Simulation summary

- trigonal MgHg2Zn5S8 (space group P3m1): PET-OMAD-S+D3(BJ) (machine-learned potential) Hill-averaged shear modulus G_H 24.46 GPa, VRH Young's modulus 65.94 GPa, elastic stiffness c11 102.9 GPa, elastic stiffness c12 57.21 GPa, elastic stiffness c13 50.31 GPa, elastic stiffness c33 131.5 GPa
- Ir4Sn3Pb5 (space group P-43m): PET-MAD-S 1.6 (machine-learned potential) Hill-averaged shear modulus G_H 29.40 GPa, VRH Young's modulus 79.61 GPa, maximum zone-centre vibrational frequency of the computational cell 150.0 cm-1, formation energy referenced to the Fm-3m phases of IrSn2 and IrPb2 25.31 meV/atom, ν_VRH 0.354, longitudinal sound velocity v_l (polycrystalline) 3.190 km/s